Calculated properties

PBEsol run on Cu4ZrS4 (space group I-42m) finished: harmonic average of the effective mass of holes over crystal directions = 1.629 m0, isotropic shear modulus μ (Hill approximation) = 37.39 GPa, E_VRH = 98.28 GPa, C11 = 142.1 GPa, C12 = 56.25 GPa
PBEsol run on Mg4STe3 (space group Pmn21, orthorhombic) finished: harmonic average of the effective mass of holes over crystal directions = 0.808 m0, isotropic shear modulus μ (Hill approximation) = 12.37 GPa, E_VRH = 33.69 GPa, νH = 0.362, polycrystalline longitudinal sound velocity = 4.034 km s⁻¹, transverse elastic wave velocity in the polycrystal = 1.877 km s⁻¹
PBEsol run on BeMgGe2As4 (space group I-4, tetragonal) finished: harmonic average of the effective mass of holes over crystal directions = 0.159 m0, isotropic shear modulus μ (Hill approximation) = 34.60 GPa, E_VRH = 88.15 GPa, C11 = 95.00 GPa, C12 = 48.87 GPa
r²SCAN run on Al2CTe (space group I-42d, tetragonal) finished: harmonic average of the effective mass of holes over crystal directions = 0.412 m0
SCAN+rVV10 run on Mg4Na2Cs2AsP3 (space group I4mm, tetragonal) finished: harmonic average of the effective mass of holes over crystal directions = 0.694 m0, E_mix (ref. CsNaMg2P2 and CsNaMg2As2, both P4mm) = -4.053 meV atom⁻¹
r²SCAN run on HfSr6O8 (space group Fm-3m, cubic) (remark: doubtful) finished: harmonic average of the effective mass of holes over crystal directions = 1.420 m0
PBEsol run on PtSrBaO3 (space group C2/m, monoclinic) finished: harmonic average of the effective mass of holes over crystal directions = 1.506 m0, isotropic shear modulus μ (Hill approximation) = 52.01 GPa, E_VRH = 134.2 GPa, νH = 0.291, polycrystalline longitudinal sound velocity = 4.669 km s⁻¹
r²SCAN run on Ag3LiNa2C6 (space group R32, rhombohedral) finished: harmonic average of the effective mass of holes over crystal directions = 1.573 m0, ω_max(Γ) of the simulation cell = 2011 cm^-1, E_mix (ref. LiAgC2 and NaAgC2, both P-6m2) = 2.670 meV atom⁻¹